crystal  space group  system  method  remark  nuclear quadrupole coupling constant of ¹⁷O [MHz]  spin density integrated over the atom's Voronoi cell [electrons]
monoclinic HfO2  P21/c  Ta on Hf's site, charge -1, spin 1, about C1 symmetry, nucleus: O with 3 Hf at 2.12 to 2.24 Å and 1 Ta at 2.21 Å, 2.21 Å from the atom with the most spin  r²SCAN on HSE06 geometries  -  -1.09  0.071
alpha-quartz silicon dioxide  P3_221  Zr substituting for Si, charge -1, spin 1/2, about C2 symmetry, nucleus: O with 2 Si at 1.60 to 1.63 Å, 3.56 Å from the atom with the most spin, mean of 2 alike  r²SCAN on HSE06 geometries  a lower, rearranged state exists  -5.25  0.027
α-aluminium oxide  R-3c  C-N pair (C_{Al}–N_{O}), charge +1, spin 1/2, about C1 symmetry, nucleus: O with 4 Al at 1.83 to 1.97 Å, 2.66 Å from the atom with the most spin  r²SCAN on HSE06 geometries  this charge is never the stable one  2.23  0.032